crystal, symmetry, theory, result
YScCuIn, #216, r²SCAN, plasma energy 3.07 eV; root-mean-square Fermi velocity 3.60 ×10⁵ m/s; resistivity–mean free path product (ρλ) 19.6 ×10⁻¹⁶ Ω m²
AgBi, #11, r²SCAN+rVV10, "plasma energy 7.26 eV; root-mean-square Fermi velocity 10.5 ×10⁵ m/s; resistivity–mean free path product (ρλ) 10.1 ×10⁻¹⁶ Ω m²; lowest free-carrier plasma energy 7.01 eV; ωp,max 7.56 eV; ρλ product along the best axis 9.56 ×10⁻¹⁶ Ω m²"
ThAs2, P4/nmm, r²SCAN, "plasma energy 4.93 eV; root-mean-square Fermi velocity 8.89 ×10⁵ m/s; resistivity–mean free path product (ρλ) 19.3 ×10⁻¹⁶ Ω m²; lowest free-carrier plasma energy 3.22 eV; ωp,max 5.59 eV; ρλ product along the best axis 15.9 ×10⁻¹⁶ Ω m²"
YbPdGe, #44, r²SCAN, "plasma energy 2.13 eV; root-mean-square Fermi velocity 1.60 ×10⁵ m/s; resistivity–mean free path product (ρλ) 20.8 ×10⁻¹⁶ Ω m²; lowest free-carrier plasma energy 1.56 eV; ωp,max 2.85 eV; ρλ product along the best axis 11.4 ×10⁻¹⁶ Ω m²"
GeS, Amm2, r²SCAN+rVV10, "plasma energy 1.37 eV; root-mean-square Fermi velocity 5.51 ×10⁵ m/s; resistivity–mean free path product (ρλ) 150 ×10⁻¹⁶ Ω m²; lowest free-carrier plasma energy 1.27 eV; ωp,max 1.50 eV; ρλ product along the best axis 132 ×10⁻¹⁶ Ω m²"
Y4W2Zn3C3, C2/c, r²SCAN, "plasma energy 1.68 eV; root-mean-square Fermi velocity 2.04 ×10⁵ m/s; resistivity–mean free path product (ρλ) 38.5 ×10⁻¹⁶ Ω m²; lowest free-carrier plasma energy 1.41 eV; ωp,max 1.99 eV; ρλ product along the best axis 28.1 ×10⁻¹⁶ Ω m²"
ZnTe5, Cmmm, r²SCAN+rVV10, "plasma energy 4.95 eV; root-mean-square Fermi velocity 8.70 ×10⁵ m/s; resistivity–mean free path product (ρλ) 19.2 ×10⁻¹⁶ Ω m²; lowest free-carrier plasma energy 3.01 eV; ωp,max 7.21 eV; ρλ product along the best axis 10.6 ×10⁻¹⁶ Ω m²"
Ta3VW, #12, r²SCAN, "plasma energy 3.60 eV; root-mean-square Fermi velocity 3.25 ×10⁵ m/s; resistivity–mean free path product (ρλ) 13.7 ×10⁻¹⁶ Ω m²; lowest free-carrier plasma energy 3.36 eV; ωp,max 4.00 eV; ρλ product along the best axis 11.3 ×10⁻¹⁶ Ω m²"